Simulation summary

* (41-53) twinning boundary in the WC-type phase of TaN: r²SCAN (remark: a lower structure may exist) closest N-N approach 2.58 Å, shortest N-Ta contact 1.96 Å, closest Ta-Ta approach 2.74 Å